PBEsol gives a neutral Hg_Zn center (site 2 of 3) in cadmium mercury zinc sulfide Cd2HgZn3S6 in P3m1 (36-site supercell, all Δμ = 0 relative to the elemental phases) a formation energy E_f of 1.16 eV.

PBEsol gives a neutral V_N center in Zr5Ge3N in P6_3/mcm (36-site supercell, all Δμ = 0 relative to the elemental phases) a formation energy E_f of 3.28 eV.

PET-MAD-S 1.6 (machine-learned potential) gives a neutral Sb_Ir center in IrLaSbO in P4/nmm (32-site supercell, all Δμ = 0 relative to the elemental phases) a formation energy E_f of 2.51 eV.

PBEsol predicts that a neutral V_Pd center in PdSe6Cl2 in P2_1/c (36-site supercell, all Δμ = 0 relative to the elemental phases) (remark: doubtful: it includes the strain energy of another functional's geometry) has a formation energy E_f of 1.63 eV.

r2SCAN+D3(BJ) predicts that a neutral Ti_Sc center (next to 4 Hf and 8 Zr) in intermetallic Sc2HfZr4Ti in P4/mmm (32-site supercell, all Δμ = 0 relative to the elemental phases) (remark: doubtful: it includes the strain energy of another functional's geometry) has a formation energy E_f of 0.20 eV.

PBEsol gives a neutral Mg_Pb center (next to 2 S and 4 Se) in PbMgSSe in P2/m (32-site supercell, all Δμ = 0 relative to the elemental phases) a formation energy E_f of -1.48 eV.

r2SCAN+D3(BJ) gives a neutral Se_S center (site 2 of 2) in Sn3TiS2Se6 in P3m1 (36-site supercell, all Δμ = 0 relative to the elemental phases) a formation energy E_f of 0.20 eV.

r2SCAN predicts that a neutral Ag_S center in sodium silver hafnium sulfide NaAg3HfS4 in P-43m (36-site supercell, all Δμ = 0 relative to the elemental phases) has a formation energy E_f of 4.47 eV.

BEEF-vdW gives a neutral C_i center in intermetallic Ba4Ag3Cu in Pmm2 (32-site supercell, all Δμ = 0 relative to the elemental phases) (remark: doubtful: it includes the strain energy of another functional's geometry) a formation energy E_f of 1.78 eV.

r2SCAN gives a neutral Al interstitial in TiAgAl3 in R3m (35-atom cell, from the pure elements) a formation energy E_f of 2.58 eV.

r2SCAN+rVV10+SOC gives a neutral Ta-on-Nb antisite (site 2 of 2) in VTaNbC3 in P3m1 (48-atom cell, from the pure elements) a formation energy E_f of -0.14 eV.

r2SCAN predicts that a neutral V_Te center in titanium telluride Ti3Te in Pm-3n (32-atom simulation cell, Ti-rich chemical potentials) has a formation energy E_f of 3.13 eV.

PET-MAD-S 1.6 (machine-learned potential) gives a neutral V_N center (next to 1 Mo, 4 Ti and 1 Zr) in zirconium titanium molybdenum nitride Zr2Ti4MoN7 in P-1 (42-site supercell, all Δμ = 0 relative to the elemental phases) a formation energy E_f of 2.03 eV.

r2SCAN gives a neutral N_i center in barium calcium iridium nitride BaCaIr2N2 in P-4m2 (24-site supercell, all Δμ = 0 relative to the elemental phases) a formation energy E_f of 1.30 eV.

HSE06 predicts that a neutral V_Cd center in Ga2CdSiO6 in P-3m1 (40-site supercell, all Δμ = 0 relative to the elemental phases) (remark: doubtful: it includes the strain energy of another functional's geometry) has a formation energy E_f of 5.22 eV.

PBEsol gives a neutral Pt_Rh center in rhodium platinum germanide RhPtGe in F-43m (24-site supercell, all Δμ = 0 relative to the elemental phases) a formation energy E_f of 0.04 eV.

r2SCAN gives a neutral H_i center in ZrHfN2O in I4mm (25-site supercell, all Δμ = 0 relative to the elemental phases) a formation energy E_f of 1.79 eV.

HSE06 predicts that a neutral V_Sr center in strontium lutetium tungsten oxide Sr2LuWO6 in C2/m (30-site supercell, all Δμ = 0 relative to the elemental phases) (remark: doubtful: it includes the strain energy of another functional's geometry) has a formation energy E_f of 1.26 eV.

r2SCAN gives a neutral O vacancy (4-fold site) in KLaTi2O6 in C2/m (30-atom cell, from the pure elements) a formation energy E_f of 6.12 eV.

HSE06 predicts that a neutral As_P center in CdSiAsP in I2_12_12_1 (32-site supercell, all Δμ = 0 relative to the elemental phases) (remark: doubtful: it includes the strain energy of another functional's geometry) has a formation energy E_f of 0.11 eV.

WC predicts that a neutral In_Pd center in intermetallic HfPdIn2 in P4/mmm (32-site supercell, all Δμ = 0 relative to the elemental phases) (remark: doubtful: it includes the strain energy of another functional's geometry) has a formation energy E_f of 2.03 eV.

optPBE-vdW gives a neutral Ti_Pd center in titanium palladium germanide TiPdGe in P-6m2 (36-site supercell, all Δμ = 0 relative to the elemental phases) (remark: doubtful: it includes the strain energy of another functional's geometry) a formation energy E_f of 1.20 eV.

HSE06 predicts that a neutral Pd_i center in intermetallic PtPdSn4 in P4/mmm (24-site supercell, all Δμ = 0 relative to the elemental phases) (remark: doubtful: it includes the strain energy of another functional's geometry) has a formation energy E_f of 0.14 eV.

r2SCAN+D3(BJ)+SOC predicts that a neutral Mo vacancy (8-fold site) in Ta2Mo3 in I4/mmm (25-atom cell, Mo-rich) (remark: doubtful: it includes the strain energy of another functional's geometry) has a formation energy E_f of 3.74 eV.